DFT results

At the MS-B86bl level, the Y-Ru-Sn compound YRu4Sn6 (I-42m) shows an electronic DOS in a window of about ±0.4 eV centered on the Fermi energy of 0.593 states/eV per atom.